First-principles data

Q: What does HSE03 give for Sr2TiSnO6 (I4/m) (ε_[110] = +2%, uniaxial)?
A: The calculated VBM–CBM gap is 4.07 eV.

Q: What does DFT (LDA) give for NaMnAs (P4/nmm) ((110)-plane biaxial strain: +2.4%) (remark: doubtful: the gap is so narrow that the bands may be crossed or inverted)?
A: The calculated VBM–CBM gap is 0.10 eV.